Calculations on SrCaPb (Pnma, No. 62) with DFT (r2SCAN) yield a density of 5.19 g/cm³, an energy above competing phases of -33 meV/atom and a cohesive energy of 2.99 eV/atom.

With r²SCAN+rVV10, we obtain for Ta4CoAs (P4/nbm, No. 125) a density of 15.01 g/cm³, an energy above competing phases of -99 meV/atom, a cohesive energy of 7.35 eV/atom and a states at Fermi level of 0.27 per eV per atom.

With DFT (r2SCAN), we obtain for LaTe3 (lanthanum tritelluride) (Cmcm, No. 63) a density of 6.50 g/cm³, an energy above competing phases of -13 meV/atom, a cohesive energy of 3.92 eV/atom and a states at Fermi level of 0.20 per eV per atom. Experimentally, it has a density of 6.88 g/cm³ (orthorhombic (pseudotetragonal)).

With r²SCAN+rVV10, we obtain for Cd2GeS4 (I-4, No. 82) a density of 4.33 g/cm³, an energy above competing phases of 9 meV/atom and a cohesive energy of 3.34 eV/atom.

Calculations on Mg2HgZn2Se5 (I-4m2, No. 119) with DFT (r2SCAN) yield a density of 5.07 g/cm³, an energy above competing phases of 22 meV/atom and a cohesive energy of 2.91 eV/atom.

Calculations on BiMg2VO6 (Cmcm, No. 63) with r²SCAN+rVV10 yield a density of 5.13 g/cm³, an energy above competing phases of 8 meV/atom and a cohesive energy of 5.34 eV/atom. When it is measured, the density is 5.093 g/cm³ (single crystal, calculated from X-ray cell, single-crystal X-ray diffraction).

With DFT (r2SCAN), we obtain for NaYS2 (sodium yttrium sulfide) (R-3m, No. 166) a density of 3.24 g/cm³, an energy above competing phases of -164 meV/atom and a cohesive energy of 4.92 eV/atom.

With r²SCAN+rVV10, we obtain for Rb3Ag3P2 (R-3m, No. 166) a density of 4.78 g/cm³, an energy above competing phases of -39 meV/atom and a cohesive energy of 2.77 eV/atom.

Calculations on Ruddlesden-Popper Ba2ZrO4 (I4/mmm, No. 139) with DFT (r2SCAN) yield a density of 6.02 g/cm³, an energy above competing phases of -9 meV/atom and a cohesive energy of 6.38 eV/atom.

With DFT (r2SCAN), we obtain for RhAl5 (I4/mcm, No. 140) a density of 4.01 g/cm³, an energy above competing phases of 13 meV/atom, a cohesive energy of 4.37 eV/atom and a states at Fermi level of 0.29 per eV per atom.

With r²SCAN+U, we obtain for RbLa2Mn2O7 (I4/mmm, No. 139) a density of 6.26 g/cm³, an energy above competing phases of 61 meV/atom and a states at Fermi level of 0.09 per eV per atom.

With DFT (r2SCAN), we obtain for Tl2FeF5 (P4/mmm, No. 123) a density of 6.12 g/cm³ and an energy above competing phases of 16 meV/atom.